Simulation summary

Task: estimate the r²SCAN result for orthorhombic AlCoY (301) (space group Imma, no. 74).
Answer: E_surf 1.36 J/m²

Q: What does r²SCAN give for the (001) surface of Bi2TiO5 (space group Cm)?
A: The E_surf is 0.95 J/m².

Q: What does r²SCAN give for orthorhombic MnSiN2 (320) (space group Pna2_1, no. 33) (remark: may be polar)?
A: The E_surf is 2.12 J/m².

Task: estimate the GGA-PBEsol result for orthorhombic Au2CuTi3 (021) (space group Pmma, no. 51).
Answer: E_surf 1.92 J/m²

Task: estimate the r²SCAN result for cubic YNaCs2H6 (110) (space group Fm-3m, no. 225).
Answer: E_surf 0.29 J/m²

Task: estimate the r²SCAN result for trigonal Al2MgGe2 (01-13) (space group P-3m1, no. 164).
Answer: E_surf 0.87 J/m²

Task: estimate the r²SCAN result for the (001) surface of Sr3GeI2 (space group C2/m).
Answer: E_surf 0.27 J/m²

Task: estimate the r2SCAN+rVV10 result for tetragonal HfMgN2 (100) (space group I4_1/amd, no. 141).
Answer: E_surf 1.62 J/m²

Task: estimate the r²SCAN result for orthorhombic IrAs2 (010) (space group Fdd2, no. 43).
Answer: E_surf 1.42 J/m²

Q: What does r2SCAN+rVV10 give for the (001) surface of Nb2O5 (space group Pmmn)?
A: The E_surf is 0.80 J/m².

Task: estimate the DFT-LDA result for orthorhombic Au3Pt2La (101) (space group Imm2, no. 44).
Answer: E_surf 1.45 J/m²

Q: What does r²SCAN give for rhombohedral Au4Ti4N3 (0001) (space group R-3m, no. 166)?
A: The E_surf is 0.82 J/m².

Q: What does r²SCAN give for tetragonal AgHF2 (001) (space group I4/mcm, no. 140) (remark: may be polar)?
A: The E_surf is 1.03 J/m².

Task: estimate the r²SCAN result for trigonal Mo2Nb4Na2O17 (0001) (space group P321, no. 150).
Answer: E_surf 0.33 J/m²

Task: estimate the r²SCAN result for the (231) surface of La2Pd3Hg5 (space group Ibam).
Answer: E_surf 0.80 J/m²

Q: What does r²SCAN give for tetragonal AuBaH (102) (space group P4/nmm, no. 129) (remark: perhaps lowered by a distortion)?
A: The E_surf is 0.44 J/m².

Q: What does r2SCAN+rVV10 give for cubic Rh3MgB (210) (space group Pm-3m, no. 221)?
A: The E_surf is 2.39 J/m².

Q: What does r2SCAN+rVV10 give for triclinic C12As4N12BrF31 (-111) (space group P1, no. 1)?
A: The E_surf is 0.14 J/m².

Q: What does r²SCAN give for monoclinic PbBaSe2 (001) (space group P2_1/c, no. 14)?
A: The E_surf is 0.27 J/m².

Q: What does r²SCAN give for orthorhombic ordered In0.25Al0.75N (210) (space group Pmn2_1, no. 31)?
A: The E_surf is 2.07 J/m².

Task: estimate the r²SCAN result for orthorhombic Al8Mg3Sr3 (123) (space group Immm, no. 71).
Answer: E_surf 0.83 J/m²

Task: estimate the r²SCAN result for rhombohedral Ta3C (0001) (space group R-3m, no. 166).
Answer: E_surf 2.97 J/m²

Task: estimate the r²SCAN result for cubic Ni3Sm3Sb4 (321) (space group I-43d, no. 220) (no spin).
Answer: E_surf 1.11 J/m²

Q: What does r²SCAN give for the (001) surface of VRu2Ir2 (space group C2/c)?
A: The E_surf is 2.63 J/m².